DFT results

Crystal, System, Method, Result
polar Pca2₁ phase of Hf0.5Zr0.5O2 with 12.5 cat.% Al and compensating vacancies on 3.12% of O sites, "on a (001) polar-phase template at -2% epitaxial strain, in its own energetically favored orientation, one Hf14Zr14Al4O62 quasirandom configuration", r2SCAN+rVV10, effective coordination of Al atoms 4.9; average length of bonds to Al 1.892 Å; effective coordination of Hf atoms 6.5; average length of bonds to Hf 2.119 Å; effective coordination of Zr atoms 6.3; average length of bonds to Zr 2.128 Å
"Y-substituted AlN in the layered hexagonal phase, kept flat, with Y at 33.3% cation-site occupancy", "-2% biaxial strain relative to the wurtzite phase's (0001) plane, one Al32Y16N48 SQS cell", r2SCAN+rVV10, effective coordination of Al atoms 3.4; average length of bonds to Al 1.830 Å; effective coordination of Y atoms 4.0; average length of bonds to Y 2.181 Å; effective coordination of N atoms 2.8; average length of bonds to N 1.864 Å